According to TM, Ti2MoRu [P4/mmm] has a theoretical VBM–CBM gap of 0.00 eV.